Simulation summary

1. the gas-phase ligand exchange MoO2(acac)2 + BCl3 → MoO2(acac)Cl + BCl2OC(CH3)(CHC(CH3)(O)), acac: acetylacetonate: ωB97M-V//ωB97X-D3(BJ) (remark: not checked against measurements; part of the path wasn't followed, so the barrier may be higher) transition-state enthalpy at 298 K (relative to the separated reactants, singlet path) 18.8 kJ/mol
2. cyclo[CCCH$_{2}$CH$_{2}$CHCHCH$_{2}$CH$_{2}$](ads) on Ir(100): optB88-vdW//rev-vdW-DF2 (remark: the same calculation in rev-vdW-DF2 missed its lab check) formation energy (against CH4(g) and H2(g)) 5.79 eV
3. atomic N adsorbed on Ru(0001) precovered with 1.3 cod per nm², 1.59 nm² cell, cod: 1,5-cyclooctadiene: optB88-vdW//rev-vdW-DF2 (remark: the same calculation in rev-vdW-DF2 missed its lab check on clean surfaces) formation energy (against NH3(g) and H2(g)) -0.46 eV
4. OH-terminated α-cristobalite SiO$_{2}$(101) with 4.9 OH nm⁻² as single silanols, reaction O-GaMe2* + Me2NNH2 → O-GaMe(NHNMe2)* + CH4 (co-reactant's ligand exchange; following O-H* + GaMe3 → O-GaMe2* + CH4; the grafted Ga is bonded to one O and one OH of the surface), A$_{cell}$ = 1.63 nm²: rev-vdW-DF2//r2SCAN+rVV10 (remark: not checked against measurements) reaction energy (from the separated reactants to the separated products) -0.65 eV, reaction energy (from the separated reactants to the separated products, at the best site found) -0.92 eV, reaction energy (from the separated reactants to the adsorbed products, before desorption) -0.79 eV, desorption energy of the gaseous product 0.14 eV
5. MnCl2(10-14), reaction Mn(OH)2* → Mn vacancy + Mn(OH)2(g) at a top Mn atom (originally bonded to 5 Cl), 1.58 nm² cell: RPBE//r2SCAN+rVV10 (remark: not checked against measurements) desorption energy of the etch product 2.03 eV
6. a-In–Ga–Zn–O with cation ratio In:Ga:Zn = 3:1:2, O atom (bonded to 4 In; 2.69 Å from the defect) at interstitial H (charge -1; as H on metal; nearest metals Zn at 1.7 Å, In at 1.9 Å, In at 2.2 Å, In at 2.8 Å and In at 3.2 Å): DFT (r2SCAN) (remark: such values missed their lab check; a learned potential made the glass; usually not the lowest form at this charge) quadrupole coupling C_Q of ¹⁷O 3.68 MHz, field-gradient asymmetry η 0.27
7. amorphous Ga-Zn oxide (Ga:Zn = 2:1), O atom (bonded to 1 Ga and 3 Zn; 2.87 Å from the defect) at interstitial H (charge -1; as H on metal; nearest metals Ga at 1.6 Å, Zn at 1.8 Å, Ga at 2.9 Å, Ga at 3.2 Å and Zn at 3.2 Å): LAK on r2SCAN geometries (remark: such values missed their lab check; a learned potential made the glass; usually not the lowest form at this charge) quadrupole coupling C_Q of ¹⁷O 3.21 MHz
8. wurtzite GaN [P63mc], Mg on Ga's site next to interstitial Be, charge +1, Cs symmetry, local vibrational mode: the 6th highest of 8, in a phonon gap: DFT (r2SCAN) share of the mode's kinetic energy (on an N 1.66 Å from the defect's Be) 0.29, share of the mode's kinetic energy (on an N 1.67 Å from the defect's Be) 0.28, share of the mode's kinetic energy (on the defect's Be) 0.15, share of the mode's kinetic energy (on an N 1.71 Å from the defect's Be) 0.08, share of the mode's kinetic energy (on a Ga 2.26 Å from the defect's Be, the higher in share of 2 such) 0.05, share of the mode's kinetic energy (on a Ga 2.26 Å from the defect's Be, the lower in share of 2 such) 0.04
9. interstitial O near the HfO$_{2}$/Ge(001) interface, 5.9 Å into the amorphous HfO2 from interface 1, the upper (001) face of Ge against HfO2, bonded to 3 Hf + 1 O at charge 0, bonded to 3 Hf at charge -2: hybrid DFT (HSE06) (remark: one site in one model; includes a wider rearrangement of the stack; the defect moves or rebonds away from this site; its depth differs with its charge; this method missed its lab check) effective correlation energy U (charge -1) -1.64 eV
10. the gas-phase ion-pair formation e⁻ + InMe2(OAc) → InMe2⁺ + OAc⁻ + e⁻: CCSD(T)//ωB97X-D3(BJ) (remark: not checked against measurements) thermochemical threshold energy at 0 K 7.31 eV
11. diamond cubic Si [Fd-3m], interstitial Co, charge +1, 2 unpaired electrons: hybrid DFT (HSE06) on-site force constant of Co (in any direction) 5.0 eV/Å²
12. homogeneous gas-phase protolytic reaction between WH$_{2}$(O)Cl$_{2}$ and H$_{2}$ producing WH$_{3}$(O)Cl and HCl: PW6B95-D3(BJ)//ωB97X-D3(BJ) (remark: the same calculation in ωB97M-V missed its lab check on transition metals' reaction enthalpies) reaction enthalpy at 298 K 95.4 kJ/mol